DFT results

AlKTe2 (space group #66); PBEsol; cell volume per atom: 34.7 A^3/atom
Br3Rb (space group #166); r2SCAN0; cell volume per atom: 51.9 A^3/atom
CdI2-type Te2Zr, +1.6% strain applied along the [1-100] axis; r2SCAN+D3(BJ); average strain perpendicular to the loading direction: -0.352 %
Mo3SSe7Sn (space group #6); r2SCAN+D3(BJ); average nearest-neighbor distance at the 6-coordinate Sn site: 2.682 Å
Ag2PtZn2 (space group #8); PET-OMAD-S (machine-learned potential); ΔEf: -0.20 eV per atom
CrIr6Mo (space group #123); r2SCAN; cell volume per atom: 14.2 A^3/atom
AlMg2NaSe4 (space group #121); r2SCAN (remark: without LO-TO splitting); maximum zone-center phonon frequency (no LO-TO splitting): 361 cm⁻¹
BaPd2S4 (space group #11), biaxial ε∥ = -1.6%, (001) plane; PBEsol; theoretical direct band gap: 0.936 eV
AgHgKS2 (space group #12), biaxial ε∥ = -3%, (010) plane; HSE06; theoretical direct band gap: 1.238 eV; strain energy Es: 5.414 meV atom⁻¹; ⟨σ∥⟩ (tension positive): -1.085 GPa
AsPdRh (space group #189), -1% strain applied along the [0001] axis; r2SCAN-L; DOS near EF (about ±0.2 eV): 0.287 states/eV per atom
Bi2O6Te (space group #64); HSE06; theoretical band gap: 2.54 eV
Cd2ScZn (space group #225), with the lattice vectors of ScAu2Zn; PET-MAD-S 1.6 (machine-learned potential); incompressibility: 119 GPa